Task: estimate the transition-state theory on r2SCAN+rVV10 result for the reaction Hf(MeCp)2Me2 → Hf(MeCp)2Me* + Me* (Hf(MeCp)2Me2 = dimethylbis(methylcyclopentadienyl)hafnium) at a full inhibitor layer of butanethiol (bound by BuSH → C4H9S* + ½ H2; 6.1 per nm²) on bare Cu(111) slab (1.48 nm² supercell, gas pressure 10 Pa) (remark: not checked against measurements; a higher saddle may lie on the way; a surface atom is drawn up, over an unknown barrier; from a constrained structure, not a true saddle; the top may be a constrained point on the way into the layer; with estimated vibrations).
Answer: Arrhenius activation energy for reaction from the adsorbed state (250 °C) 3.81 eV, log10 of the first-order pre-exponential factor for reaction of the adsorbed species in s⁻¹ at 250 °C 12.2, log10(k/s⁻¹) from the adsorbed state at 250 °C -24.5 and base-10 logarithm of the per-site forward rate in s⁻¹ at 250 °C, assuming no reverse reaction -35.4

Task: estimate the HSE06-D3(BJ)//r2SCAN+rVV10 result for the reaction Ru(PhEt)(Et-chd·H)* + H2 → RuH(PhEt)(Et-chd·H)* + H* (with that H on an atom that held the fragment) on amorphous HfO2 with 6.7 OH per nm², carrying the product of O-H* + Ru(PhEt)(Et-chd) → O-Ru(PhEt)(Et-chd·H)* (1.19 nm² cell) (remark: not checked against measurements; a lower path may exist; one patch of a glass that a learned potential made; the precursor's own reaction is doubtful).
Answer: activation energy E_a referenced to the adsorbed state 1.15 eV and transition-state level, with the zero of energy at the separated reactants 0.97 eV

Task: estimate the transition-state theory on optB88-vdW//r2SCAN+rVV10 result for bis(ethylbenzene)molybdenum adsorbed on a full inhibitor layer of aniline (bound by aniline → C6H6N* + ½ H2; 2.7 per nm²) on bare W(110) slab (lateral cell area: 1.48 nm²) (remark: not checked against measurements; a structure isn't fully relaxed; with estimated vibrations).
Answer: Arrhenius parameter E_a of molecular desorption at 250 °C 1.06 eV, base-10 logarithm of the rate constant for desorption of the intact molecule in s⁻¹ at 150 °C 5.8, base-10 logarithm of the rate constant for desorption of the intact molecule in s⁻¹ at 250 °C 8.3 and base-10 logarithm of the rate constant for desorption of the intact molecule in s⁻¹ at 350 °C 9.9

Q: What does transition-state theory on rev-vdW-DF2//r2SCAN+rVV10 give for the reaction Co(CO)3(NO) → Co(CO)3* + NO* at a full inhibitor layer of butanethiol (bound by BuSH → C4H9S* + ½ H2; 5.6 per nm²) on clean TiN (100) facet (1.78 nm² supercell, gas pressure 10 Pa) (remark: not checked against measurements; from a constrained structure, not a true saddle; its electronic state is in doubt; other bonds change too; the inhibitors move aside, over an unknown barrier; the product can fall back, so it assumes a further step that takes 1 s; the reference layer relaxed to a lower form; the top is only an upper limit; the top may be a constrained point on the way into the layer; with estimated vibrations)?
A: The log10 of the net turnover frequency in s⁻¹ at 150 °C, neglecting competing reactions is -46.2, the log10 of the net turnover frequency in s⁻¹ at 250 °C, neglecting competing reactions is -40.3 and the log10 of the net turnover frequency in s⁻¹ at 350 °C, neglecting competing reactions is -36.3.

Task: estimate the rev-vdW-DF2//r2SCAN+rVV10 result for the reaction Ru(tmm)(CO)3 → C7H5O3Ru* + H* (by C-H scission; Ru(tmm)(CO)3 = tricarbonyl(trimethylenemethane)ruthenium) at a full inhibitor layer of butanoic acid (bound by nPrCOOH → C4H7O2* + ½ H2; 6.3 per nm²), less one molecule per cell, on bare Ru(0001) slab (lateral cell area: 1.57 nm²) (remark: not checked against measurements; the inhibitors move aside, over an unknown barrier; the top may be a constrained point on the way into the layer).
Answer: transition-state level, with the zero of energy at the separated reactants 1.85 eV and E_TS(inhibited) − E_TS(uninhibited), each at its best site 4.88 eV

Task: estimate the transition-state theory on ωB97M-V//r2SCAN+rVV10 result for the reaction O-H* + HfCl4 → O-HfCl3* + HCl at a full inhibitor layer of phenol (bound by phenol + OH* → C6H5O* + H2O; 4.1 per nm²), less one molecule per cell, on amorphous SiO2 with 4.1 OH per nm² (1.45 nm² cell, gas at 10 Pa) (remark: not checked against measurements; one patch of a glass that a learned potential made; the slab has a lower form; with estimated vibrations).
Answer: log10 of the net turnover frequency in s⁻¹ at 150 °C, neglecting competing reactions -6.1, log10 of the net turnover frequency in s⁻¹ at 250 °C, neglecting competing reactions -5.2 and log10 of the net turnover frequency in s⁻¹ at 350 °C, neglecting competing reactions -4.6